Calculated properties

PBEsol gives Ti4Nb4Si5Ge3 (Pm, no. 6) (under uniaxial strain of -0.75% in the [100] direction) an average DOS within approximately ±0.4 eV of the Fermi level of 0.550 states/eV per atom, a strain energy per atom of 0.198 meV atom⁻¹ and a longitudinal stress in uniaxial tension (+) or compression (−) of -0.624 GPa. PET-OMat-S (machine-learned potential) gives SnSi5 (P31m, no. 157) a volume per atom of 22.6 Å³ per atom. PET-OMat-S (machine-learned potential) predicts that Fe4CoPt3 (I4/mmm, no. 139) (under biaxial strain of -1.2% in the (001) plane) has a strain energy per atom of 1.923 meV atom⁻¹ and an average in-plane normal stress (+ tensile, − compressive) of -1.954 GPa. PBEsol gives Hf4Sn2SiGeO16 (Pmmm, no. 47) (under uniaxial strain of -0.5% in the [010] direction) a theoretical direct gap Eg,dir of 1.722 eV. PBEsol gives Ti2HfO5 (Cm, no. 8) (under biaxial strain of +2.4% in the (001) plane, other dimensions fixed) an average DOS within approximately ±0.4 eV of the Fermi level of 0.422 states/eV per atom, a strain energy per atom of 17.21 meV atom⁻¹ and an average in-plane normal stress (+ tensile, − compressive) of 9.258 GPa. r2SCAN gives SnGeSi4 (P3m1, no. 156) an effective mass of electrons of 0.28 mₑ. LDA predicts that CdZnSeTe (P3m1, no. 156) has a volume per atom of 27.6 Å³ per atom. PET-MAD-S 1.6 (machine-learned potential) predicts that Ta5TiC6 (C2/m, no. 12) has a volume per atom of 10.9 Å³ per atom. GFN1-xTB (tight binding) predicts that Ga3P2As (P3m1, no. 156) (at 4 GPa) has a volume per atom of 21.7 Å³ per atom. LDA predicts that Mg6O5S (P2/m, no. 10) (under uniaxial strain of -1.5% in the [010] direction) has a theoretical bandgap energy of 1.61 eV. LDA (VWN) gives MoVS4 (P-6m2, no. 187) (under biaxial strain of +1% in the (0001) plane) a magnetic moment per atom of 0.00 Bohr magnetons per atom. PBEsol gives B3 aluminium phosphide (remark: without LO-TO splitting) a highest-frequency Γ mode without LO–TO splitting of 434 cm^-1. When AlP (F-43m) is measured, the zone-centre TO phonon is 54.6 meV (300 K).